| Compound | Case | Theory | Remark | Result |
|---|---|---|---|---|
| Cu(100) (clean surface) | C atom (bonded to H, 2 C and Hf; one of 5 alike) of intact adsorbed HfCp(NMe2)3, coverage 0.99 per nm² | RPBE ΔSCF on r²SCAN+rVV10 geometries | its lab check passed, but had no case like this; the hole is probably overscreened in this small cell; a charge-transfer final state, so the main line may lie higher | E_B(C 1s) (E_F = 0, calibrated to one experimental line) 285.40 eV |
| bare cubic TaN(100), distorted | C atom (bonded to O and Co, and to Ta of the surface; one of 4 alike) of intact adsorbed dicobalt hexacarbonyl tert-butylacetylene, coverage 0.65 per nm² | PBEsol ΔSCF on r²SCAN+rVV10 geometries | its lab check passed, but had no case like this; the thin slab distorts; the surface is metastable, as it has a lower form; a lower magnetic state wasn't used; partly dissociated, with a bond stretched by over 18%; the slab is probably too thin, so it may be 0.4 eV off | E_B(C 1s) (E_F = 0, calibrated to one experimental line) 285.10 eV |
| clean monoclinic HfO2(-111) surface | C atom (in C4H12NSi; bonded to 3 H and C; one of 2 alike) of the adsorbed product of the step SiH2(NEt2)2 → SiH2(NEt2)* + NEt2*, coverage 0.76 per nm² | PBEsol ΔSCF on r²SCAN+rVV10 geometries | its lab check passed, but had no case like this; the product may have lower forms | binding energy E_b of the carbon 1s level with respect to the vacuum level of the surface without adsorbates (calibrated to one measured line) 290.19 eV |
| a-Al2O3 with OH coverage of 7.2 nm⁻² | C atom (bonded to 2 H and 2 C) of intact adsorbed (3-aminopropyl)triethoxysilane, coverage 0.45 per nm² | r²SCAN ΔSCF on r²SCAN+rVV10 geometries | its lab check passed, but had no case like this; one small patch, and a learned potential made the glass; the surface is metastable, as it has a lower form | binding energy E_b of the carbon 1s level with respect to the vacuum level of the surface without adsorbates (calibrated to one measured line) 290.26 eV |
| clean monoclinic ZrO2(-111) surface | C atom (bonded to 3 H and C; 2.1 Å above the adsorbate-free surface's top heavy atom; one of 2 alike) of intact adsorbed GaEt3, coverage 0.75 per nm² | PBEsol ΔSCF on r²SCAN+rVV10 geometries | its lab check passed, but had no case like this | binding energy E_b of the carbon 1s level with respect to the vacuum level of the surface without adsorbates (calibrated to one measured line) 289.17 eV |
| hydroxylated anatase TiO2(001) at a terminal OH coverage of 4.7 nm⁻² | C atom (bonded to 3 H and C; C-C 1.48 Å) of intact adsorbed acetylacetone (enol), coverage 0.78 per nm² | HSE06 ΔSCF on r²SCAN+rVV10 geometries | the real surface's full reconstruction is left out | binding energy E_b of the carbon 1s level with respect to the vacuum level of the surface without adsorbates (calibrated to one measured line) 291.25 eV |
| clean C54 TiSi2(001) surface | C atom (bonded to 3 H and C, and to Ti of the surface) of intact adsorbed SiH3(NiPr2), coverage 0.64 per nm² | PBEsol ΔSCF on r²SCAN+rVV10 geometries | its lab check passed, but had no case like this; the thin slab distorts; the surface is metastable, as it has a lower form; a bond of the surface opens | E_B(C 1s) (E_F = 0, calibrated to one experimental line) 285.02 eV |
| amorphous SiO2 with 2.1 OSiMe3 and 2.1 OH per nm² | C atom (in C4H8O; bonded to 3 H and C) of reacted butanal (turned into C5H11O (with CH3 from the slab, on Si)), coverage 0.69 per nm² | PBEsol ΔSCF on r²SCAN+rVV10 geometries | its lab check passed, but had no case like this; one small patch, and a learned potential made the glass; the surface is metastable, as it has a lower form; other products may be lower | binding energy E_b of the carbon 1s level with respect to the vacuum level of the surface without adsorbates (calibrated to one measured line) 289.47 eV |
| bare Si0.5Ge0.5(100), with buckled dimers (p(2×2)) | C atom (bonded to 2 H, O and C) of intact adsorbed EtOH, coverage 0.82 per nm² | PBEsol ΔSCF on r²SCAN+rVV10 geometries | one random arrangement of the alloy; less sure, as electrons probably drifted into a level that the hole pulls down | binding energy E_b of the carbon 1s level with respect to the vacuum level of the surface without adsorbates (calibrated to one measured line) 291.96 eV |
| bare hexagonal La2O3(0001) | C atom (bonded to 3 H and Si; one of 3 alike) of intact adsorbed SiMe3Cl, coverage 0.83 per nm² | PBEsol ΔSCF on r²SCAN+rVV10 geometries | its lab check passed, but had no case like this; at best metastable, as a reacted form is lower; a little less sure, as it converged slowly | binding energy E_b of the carbon 1s level with respect to the vacuum level of the surface without adsorbates (calibrated to one measured line) 289.31 eV |
| bare Ge(100), with buckled dimers (p(2×2)) | C atom (bonded to H and 2 C, and to Ge of the surface) of intact adsorbed RuCp2, coverage 0.78 per nm² | PBEsol ΔSCF on r²SCAN+rVV10 geometries | its lab check passed, but had no case like this; partly dissociated, with a bond stretched by over 18% | binding energy E_b of the carbon 1s level with respect to the vacuum level of the surface without adsorbates (calibrated to one measured line) 289.06 eV |
| hydroxylated β-Ga2O3(010), with 5.8 terminal OH and 5.8 bridging OH per nm² | C atom (in C2H6GaO; bonded to 2 H, C and Ga) of the adsorbed product of the step O-GaEt2* + H2O → O-GaEt(OH)* + C2H6 (earlier: GaEt3 binds at O-H and loses Et as C2H6), coverage 0.73 per nm² | PBEsol ΔSCF on r²SCAN+rVV10 geometries | its lab check passed, but had no case like this; the product may have lower forms | binding energy E_b of the carbon 1s level with respect to the vacuum level of the surface without adsorbates (calibrated to one measured line) 289.48 eV |
| bare Ir(111) | C atom (bonded to H and 2 C) of intact adsorbed HfCp(NMe2)3, coverage 0.98 per nm² | PBEsol ΔSCF on r²SCAN+rVV10 geometries | its lab check passed, but had no case like this; partly dissociated, with a bond stretched by over 18% | E_B(C 1s) (E_F = 0, calibrated to one experimental line) 283.87 eV |
| Al(111) (clean surface) | C atom (in C6H18N3Sn; bonded to 3 H and N; one of 6 alike) of reacted Sn(NMe2)4 (split into C6H18N3Sn (on Al) and C2H6N (on Al)), coverage 0.91 per nm² | r²SCAN ΔSCF on r²SCAN+rVV10 geometries | its lab check passed, but had no case like this; other products may be lower | E_B(C 1s) (E_F = 0, calibrated to one experimental line) 285.43 eV |
| bare (100) face of diamond, reconstructed 2×1 with symmetric dimers | surface C atom (bonded to 3 C, and to C of the adsorbate; 0.2 Å above the adsorbate-free surface's top heavy atom; one of 2 alike) beside reacted AlMe2Cl (split into CH2AlCl (on C), CH3 (on C) and H (on C)), coverage 0.99 per nm² | PBEsol ΔSCF on r²SCAN+rVV10 geometries | its lab check passed, but had no case like this; other products may be lower | binding energy E_b of the carbon 1s level with respect to the vacuum level of the surface without adsorbates (calibrated to one measured line) 290.73 eV; C 1s CLS relative to the substrate component -0.33 eV |
| β-Si3N4(0001) with 6.0 NH2 and 6.0 NH per nm² | C atom (in a molecule with no bond to the surface; bonded to 3 H and C) of intact adsorbed EtCOOH, coverage 0.67 per nm² | r²SCAN ΔSCF on r²SCAN+rVV10 geometries | its lab check passed, but had no case like this | binding energy E_b of the carbon 1s level with respect to the vacuum level of the surface without adsorbates (calibrated to one measured line) 289.21 eV |
| W(110) (clean surface) | C atom (in CH3; bonded to 3 H, and to 3 W of the surface) of the adsorbed product of the step NMe2* → NMe* + CH3* (earlier: NMe2 is adsorbed alone), coverage 0.88 per nm² | r²SCAN ΔSCF on r²SCAN+rVV10 geometries | its lab check passed, but had no case like this; the product may have lower forms | E_B(C 1s) (E_F = 0, calibrated to one experimental line) 284.48 eV |
| bare NiSi(010), in the setting Pnma, whose b is the shortest axis | C atom (in C4H9S; bonded to 2 H, C and S) of reacted BuSH (split into C4H9S (on Si) and H (on Si)), coverage 0.89 per nm² | r²SCAN ΔSCF on r²SCAN+rVV10 geometries | its lab check passed, but had no case like this; the thin slab distorts; the surface is metastable, as it has a lower form; other products may be lower | E_B(C 1s) (E_F = 0, calibrated to one experimental line) 284.89 eV |
| pristine TiN (100) facet | C atom (in C4H10N; bonded to 3 H and C; one of 2 alike) of the adsorbed product of the step SiH2(NEt2)2 → SiH2(NEt2)* + NEt2*, coverage 0.86 per nm² | RPBE ΔSCF on r²SCAN+rVV10 geometries | its lab check passed, but had no case like this; the program warned about the relaxation's electronic state; the product may have lower forms; the hole is probably overscreened in this small cell | E_B(C 1s) (E_F = 0, calibrated to one experimental line) 285.72 eV |
| Co(0001) (clean surface) | C atom (in C2H5Zn; bonded to 2 H, C and Zn) of the adsorbed product of the step ZnEt2 → ZnEt* + Et*, coverage 1.19 per nm² | r²SCAN ΔSCF on r²SCAN+rVV10 geometries | its lab check passed, but had no case like this; the product may have lower forms; the hole is probably overscreened in this small cell | E_B(C 1s) (E_F = 0, calibrated to one experimental line) 283.26 eV |
| bare InAs(110) | C atom (in C2H6In; bonded to 3 H and In; one of 2 alike) of the adsorbed product of the step InMe3 → InMe2* + Me*, coverage 0.64 per nm² | PBEsol ΔSCF on r²SCAN+rVV10 geometries | its lab check passed, but had no case like this; the product may have lower forms | binding energy E_b of the carbon 1s level with respect to the vacuum level of the surface without adsorbates (calibrated to one measured line) 288.54 eV |
| GaN(0001), with OH on three in four of the top Ga atoms and H2O on the rest | C atom (in C5HF6O2, which has no bond to the surface; bonded to H and 2 C) of reacted hexafluoroacetylacetone (enol) (split into C5HF6O2 (with no bond to the surface) and H (on O)), coverage 0.95 per nm² | PBEsol ΔSCF on r²SCAN+rVV10 geometries | its lab check passed, but had no case like this; the slab has an unscreened polarization field; the surface is metastable, as it has a lower form; the slab's own field lowers the top's lines by roughly 0.2 eV against the substrate's; other products may be lower | binding energy E_b of the carbon 1s level with respect to the vacuum level of the surface without adsorbates (calibrated to one measured line) 289.47 eV |
| pristine GaAs (110) facet | C atom (bonded to 3 H and N; one of 8 alike) of intact adsorbed Zr(NMe2)4, coverage 0.74 per nm² | PBEsol ΔSCF on r²SCAN+rVV10 geometries | its lab check passed, but had no case like this | binding energy E_b of the carbon 1s level with respect to the vacuum level of the surface without adsorbates (calibrated to one measured line) 291.01 eV |
| bare bixbyite In2O3(111) | C atom (bonded to H, N and C; one of 2 alike) of intact adsorbed pyridine, coverage 0.56 per nm² | r²SCAN ΔSCF on r²SCAN+rVV10 geometries | less sure, as electrons probably drifted into a level that the hole pulls down | binding energy E_b of the carbon 1s level with respect to the vacuum level of the surface without adsorbates (calibrated to one measured line) 291.41 eV |
| hydroxylated wurtzite ZnO(10-10), with 3.0 terminal OH, 3.0 bridging OH and 3.0 H2O per nm² | C atom (in C4H10AlO; bonded to 3 H and Al) of the adsorbed product of the step O-H* + AlMe2(OiPr) → O-AlMe(OiPr)* + CH4, coverage 0.75 per nm² | r²SCAN ΔSCF on r²SCAN+rVV10 geometries | its lab check passed, but had no case like this; the product may have lower forms | binding energy E_b of the carbon 1s level with respect to the vacuum level of the surface without adsorbates (calibrated to one measured line) 288.27 eV |
| Ta(110) (clean surface) | C atom (bonded to O and 2 C, and to Ta of the surface) of intact adsorbed acetylacetone (enol), coverage 0.81 per nm² | r²SCAN ΔSCF on r²SCAN+rVV10 geometries | its lab check passed, but had no case like this | E_B(C 1s) (E_F = 0, calibrated to one experimental line) 285.52 eV |
| a-InGaZnO4 with OH coverage of 6.9 nm⁻² | C atom (in a molecule with no bond to the surface; bonded to O and W; one of 6 alike) of intact adsorbed W(CO)6, coverage 0.86 per nm² | PBEsol ΔSCF on r²SCAN+rVV10 geometries | its lab check passed, but had no case like this; one small patch, and a learned potential made the glass; the surface is metastable, as it has a lower form | binding energy E_b of the carbon 1s level with respect to the vacuum level of the surface without adsorbates (calibrated to one measured line) 292.26 eV |
| pristine MgO (100) facet | C atom (bonded to 3 H and C; one of 6 alike) of intact adsorbed W(NtBu)2(NMe2)2, coverage 0.57 per nm² | PBEsol ΔSCF on r²SCAN+rVV10 geometries | its lab check passed, but had no case like this | binding energy E_b of the carbon 1s level with respect to the vacuum level of the surface without adsorbates (calibrated to one measured line) 289.23 eV |
| Mo(110) (clean surface) | C atom (in C10H24N3W; bonded to N and 3 C; one of 2 alike) of reacted W(NtBu)2(NMe2)2 (split into C10H24N3W (on Mo) and C2H6N (on Mo)), coverage 0.65 per nm² | r²SCAN ΔSCF on r²SCAN+rVV10 geometries | its lab check passed, but had no case like this; other products may be lower | E_B(C 1s) (E_F = 0, calibrated to one experimental line) 286.14 eV |
| Ru(0001) (clean surface) | C atom (bonded to O and 2 C, and to Ru of the surface; C-O 1.39 Å, C-C 1.46 to 1.51 Å, C-surface Ru 2.32 Å; one of 2 alike) of intact adsorbed Ru(acac)3, coverage 0.63 per nm² | PBEsol ΔSCF on r²SCAN+rVV10 geometries | its lab check passed, but had no case like this; partly dissociated, with a bond stretched by over 18% | E_B(C 1s) (E_F = 0, calibrated to one experimental line) 285.39 eV |